compound; system; functional; remark; result
dissociation of adsorbed Mo(OH) into adsorbed MoO and H on Mo(110); -; rev-vdW-DF2; this method missed its lab check; activation energy from the adsorbed reactant 0.67 eV
splitting of chemisorbed Al(CH₃)BrCl into adsorbed Al(CH₃)Cl and a bromine adatom on Al-terminated Al₃Ti(110); -; RPBE//rev-vdW-DF2; -; "activation energy from the adsorbed reactant 0.13 eV; energy of the activated complex relative to the reactant in the gas phase -0.84 eV"
cyclo[C(CHC)CCHCHCH]_ads → cyclo[C(CHC)CCCHCH]_ads + H_ads at the iridium (111) surface; -; rev-vdW-DF2; this method missed its lab check; activation energy from the adsorbed reactant 1.09 eV
Ti(HCl)NCl* formation from Ti(NH)Cl₂* on N/Ti-terminated TiN(100); -; rev-vdW-DF2; this method missed its lab check; activation energy from the adsorbed reactant 3.01 eV
SiICH₃(a) → CH₃(a) + SiI(a) on the Si-terminated (111) surface of TiSi₂ with the C54 structure; -; optB88-vdW//rev-vdW-DF2; the same calculation in rev-vdW-DF2 missed its lab check; activation energy from the adsorbed reactant 1.33 eV
detachment of the CCHCHCHCH ring from Ru(cyclo[CCHCHCHCH])(CH₃)(CO)₂* on Ru(0001), with the ring and Ru(CH₃)(CO)₂ both remaining adsorbed; -; rev-vdW-DF2; this method missed its lab check; activation energy from the adsorbed reactant 0.98 eV
CH₃C(C)C(ads) → CH₃CC(ads) + C(ads) on Rh(111); -; r2SCAN+rVV10//rev-vdW-DF2; "the same calculation in rev-vdW-DF2 missed its lab check; the slab's lower magnetic state isn't used"; activation energy from the adsorbed reactant 1.06 eV
reaction Al(iPr-amd)Cl2* → Al(iPr-amd)Cl* + Cl* on Al/Ni-terminated NiAl(110); iPr-amd: N,N'-diisopropylacetamidinate; r2SCAN+rVV10//rev-vdW-DF2; the same calculation in rev-vdW-DF2 missed its lab check; "activation energy from the adsorbed reactant 0.08 eV; energy of the activated complex relative to the reactant in the gas phase -1.16 eV"